{"compound": "cubic Mn1 Nb6 Rh1", "space_group": "Pm-3", "system": "neutral rhodium-on-niobium antisite defect, 32-atom cell", "method": "OFR2", "remark": "doubtful: the cells may be in different spin or electronic states, so their differences needn't come from the stated change", "mean density of states in a window of roughly ±0.4 eV centred on E_F [states/eV per atom]": 0.992, "DOS spin polarization near E_F [%]": -13.08, "M_tot per cell [μB]": 5.623, "maximum local spin moment [μB]": 2.563}